DFT results

Zr2VCN2 (#156), neutral vacant N site (Va_N) (next to 6 Zr), 24-atom simulation cell, with respect to the elemental phases by SevenNet-0 (machine-learned potential) => defect formation energy 2.68 eV
TaVPt14 (#123), neutral vacant Pt site (Va_Pt) (site 1 of 5), 32-atom simulation cell, with respect to the elemental phases by PBEsol => defect formation energy 1.05 eV